- hexagonal GaN, gold at the gallium position, charge 0, spin 1, about Cs symmetry, nucleus: Ga with 4 N at 1.93 to 1.96 Å, 3.12 Å from the atom with the most spin, mean of 2 alike: PBEsol on HSE06 geometries (remark: the ground state is unsure; rough, as it's sensitive to the k-mesh; the isotropic part lacks core polarization) isotropic hf interaction constant a of ⁶⁹Ga -4.38 MHz, Ga-69 dipolar hyperfine constant A_dip (A∥ = A_iso + 2A_dip) 1.53 MHz